Task: estimate the r2SCAN meta-GGA result for a Ga atom (bonded to 4 O; 3.67 Å from the defect) at an O vacancy (charge +2; the missing O was bonded to 3 Ga; nearest metals Ga at 1.9 Å, Ga at 1.9 Å, Ga at 2.0 Å, Ga at 3.5 Å and Ga at 3.6 Å) in non-crystalline In-Ga oxide of metal composition In:Ga = 1:5 (remark: such values missed their lab check; a learned potential made the glass).
Answer: nuclear quadrupole coupling constant C_Q of ⁷¹Ga 12.8 MHz and electric field gradient asymmetry parameter 0.32

Task: estimate the HSE06 on r2SCAN geometries result for a Ga atom (bonded to 6 O at 1.92 to 2.12 Å) in amorphous In-Ga-Zn-O (In:Ga:Zn = 1:4:1) (defect-free, melt-quenched sample 7) (remark: such values missed their lab check; a learned potential made the glass; the sign means little, as η is near 1).
Answer: nuclear quadrupole coupling constant C_Q of ⁷¹Ga -9.6 MHz

Task: estimate the r2SCAN meta-GGA result for a Ga atom (neighbours O at 1.85, 1.86, 1.92 and 1.96 Å; nearest metal Ga at 3.03 Å; 3.26 Å from the defect) at interstitial H (charge +1; as a hydroxyl; nearest metals Ga at 2.4 Å, Ga at 2.5 Å, Ga at 2.8 Å, Ga at 3.0 Å and Ga at 3.1 Å) in Ga2O3 in the amorphous phase (remark: such values missed their lab check; a learned potential made the glass; includes a lasting rearrangement of the glass).
Answer: nuclear quadrupole coupling constant C_Q of ⁷¹Ga 15.6 MHz and electric field gradient asymmetry parameter 0.62

Task: estimate the HSE06 on r2SCAN geometries result for a Ga atom (bonded to 5 O; 3.50 Å from the defect) at an O vacancy (charge 0; the missing O was bonded to 1 Ga and 3 Zn; nearest metals Zn at 1.6 Å, Zn at 1.6 Å, Zn at 1.9 Å, Ga at 2.2 Å and Ga at 3.2 Å) in non-crystalline Ga-Zn oxide of metal composition Ga:Zn = 1:1 (remark: such values missed their lab check; a learned potential made the glass).
Answer: nuclear quadrupole coupling constant C_Q of ⁷¹Ga -9.2 MHz

Q: What does r2SCAN meta-GGA give for a Ga atom (bonded to 4 O; 3.73 Å from the defect) at interstitial H (charge -1; as a hydroxyl; nearest metals Zn at 2.5 Å, Ga at 2.5 Å, Ga at 2.5 Å, Ga at 2.6 Å and Ga at 2.8 Å) in non-crystalline Ga-Zn oxide of metal composition Ga:Zn = 5:1 (remark: such values missed their lab check; a learned potential made the glass; metals trap two of the electrons; includes a lasting rearrangement of the glass)?
A: The nuclear quadrupole coupling constant C_Q of ⁷¹Ga is -20.9 MHz and the electric field gradient asymmetry parameter is 0.84.

Q: What does HSE06 on r2SCAN geometries give for a Ga atom (bonded to 4 O; 3.50 Å from the defect) at interstitial H (charge -1; as H on metal; nearest metals Ga at 1.6 Å, Ga at 2.7 Å, Ga at 2.9 Å, Zn at 3.2 Å and Zn at 3.4 Å) in amorphous In-Ga-Zn-O (In:Ga:Zn = 1:2:1) (remark: such values missed their lab check; a learned potential made the glass; usually not the lowest form at this charge)?
A: The nuclear quadrupole coupling constant C_Q of ⁷¹Ga is 15.5 MHz.

Task: estimate the HSE06 on r2SCAN geometries result for a Ga atom (bonded to 4 O at 1.82 to 1.89 Å) in amorphous In-Ga-Zn-O (In:Ga:Zn = 2:3:1) (defect-free, melt-quenched sample 4) (remark: such values missed their lab check; a learned potential made the glass).
Answer: nuclear quadrupole coupling constant C_Q of ⁷¹Ga 14.0 MHz

Task: estimate the LAK on r2SCAN geometries result for a Ga atom (bonded to 4 O; 2.75 Å from the defect) at interstitial H (charge -1; as H on metal; nearest metals Ga at 1.6 Å, In at 2.1 Å, Ga at 2.8 Å, Ga at 2.8 Å and Ga at 2.8 Å) in non-crystalline In-Ga oxide of metal composition In:Ga = 1:2 (remark: such values missed their lab check; a learned potential made the glass; usually not the lowest form at this charge).
Answer: nuclear quadrupole coupling constant C_Q of ⁷¹Ga 25.6 MHz

Task: estimate the HSE06 on r2SCAN geometries result for a Ga atom (bonded to 4 O; 3.56 Å from the defect) at interstitial H (charge -1; as H on metal; nearest metals Ga at 1.5 Å, Zn at 2.4 Å, Ga at 2.5 Å, Ga at 2.9 Å and Ga at 3.3 Å) in non-crystalline Ga-Zn oxide of metal composition Ga:Zn = 2:1 (remark: such values missed their lab check; a learned potential made the glass; usually not the lowest form at this charge; the sign means little, as η is near 1).
Answer: nuclear quadrupole coupling constant C_Q of ⁷¹Ga -14.2 MHz

Q: What does HSE06 on r2SCAN geometries give for a Ga atom (bonded to 4 O; 3.75 Å from the defect) at interstitial H (charge -1; as a hydroxyl; nearest metals In at 2.3 Å, In at 2.5 Å, Zn at 2.5 Å, Zn at 2.6 Å and Zn at 2.7 Å) in amorphous In-Ga-Zn-O (In:Ga:Zn = 2:1:3) (remark: such values missed their lab check; a learned potential made the glass; metals trap two of the electrons, and in HSE06 such forms are almost never as stable as charge +1)?
A: The nuclear quadrupole coupling constant C_Q of ⁷¹Ga is 13.4 MHz.

Task: estimate the HSE06 on r2SCAN geometries result for a Ga atom (bonded to 4 O; to 5 O without the defect; 3.74 Å from the defect) at an O vacancy (charge +2; the missing O was bonded to 3 In and 1 Ga; nearest metals In at 2.3 Å, In at 2.4 Å, Ga at 2.4 Å, In at 2.5 Å and Ga at 3.7 Å) in amorphous In-Ga-Zn-O (In:Ga:Zn = 3:2:1) (remark: such values missed their lab check; a learned potential made the glass).
Answer: nuclear quadrupole coupling constant C_Q of ⁷¹Ga -30.3 MHz

Task: estimate the HSE06 on r2SCAN geometries result for a Ga atom (bonded to 4 O; 2.57 Å from the defect) at interstitial H (charge -1; as H on metal; nearest metals In at 1.9 Å, In at 2.1 Å, Ga at 2.3 Å, Ga at 2.6 Å and In at 2.8 Å) in amorphous In-Ga-Zn-O (In:Ga:Zn = 10:1:1) (remark: such values missed their lab check; a learned potential made the glass; usually not the lowest form at this charge).
Answer: nuclear quadrupole coupling constant C_Q of ⁷¹Ga 17.6 MHz